Calculations on SiMe3(OH) adsorbed on bare monoclinic HfO2(-111) (0.76 intact molecules per nm²) with r2SCAN+rVV10 (remark: at best metastable, as a reacted form is lower in r2SCAN+rVV10) yield a surface preparation energy (distortion to the adsorption geometry) of 0.38 eV, an adsorbate distortion energy of 0.11 eV, an adsorbate-surface interaction energy relative to the deformed fragments of -2.13 eV and a dispersion component of the adsorption energy from the nonlocal correlation functional of -0.43 eV.